| Formula | System | Functional | Remark | Stable charge q for E_V ≤ E_F ≤ E_C of Si [e] |
|---|---|---|---|---|
| Si dangling bond (backed by two O and one Si) with added OH near the interface of SiO2 on Si(111) | distance from interface 1 into the amorphous SiO2: 1.4 Å | DFT (r2SCAN) | one site in one model; shallow levels aren't counted; a lower structure may be missing | 0.00 |
| an O vacancy near the interface of Si2N2O on Si(001) | 2.7 Å into the amorphous Si2N2O from interface 1, at a site bonded to 2 Si | TASK | one site in one model; shallow levels aren't counted; the defect moves or rebonds away from this site | 0.00 |
| Si dangling bond (backed by two Si and one O) with added OH near the interface of HfO2/SiO2 on Si(001) | 0.5 Å from the bottom SiO2/Si(001) interface (interface 4), on the Si side | DFT (r2SCAN) | one site in one model; shallow levels aren't counted; a lower structure may be missing | 0.00 |
| a regular Si atom (as a self-trapping site) near the interface of Si4O5N2 on Si(001) | 1.8 Å into the amorphous Si4O5N2 from interface 1, at a site bonded to 4 N | hybrid DFT (HSE06) | one site in one model; shallow levels aren't counted | 0.00 |